HSE06 on r²SCAN geometries predicts that heavily doped InGaZnO4 (R3m) in which 1.4×10²¹ rhenium atoms per cm³ replace 11.1% of the zinc atoms (crystal with distinct Ga and Zn layers, neutral supercell doping, frozen undoped r2SCAN lattice, site point group 1, scalar-relativistic (no SOC)) (remark: not checked against measurements; another form is close in energy, and other methods may prefer it) has a calculated mean E − E_VBM of the third-lowest majority-spin impurity band in the gap of 2.38 eV, a calculated bottom of the third-lowest majority-spin impurity band in the gap (above the valence band edge) of 2.21 eV, a calculated top of the third-lowest majority-spin impurity band in the gap (above the valence band edge) of 2.50 eV, an occupation of the third-lowest majority-spin in-gap impurity band of 100 %, a share on Re of the third-lowest majority-spin impurity band in the gap of 62 % and a share on Re's neighbors of the third-lowest majority-spin impurity band in the gap of 25 %.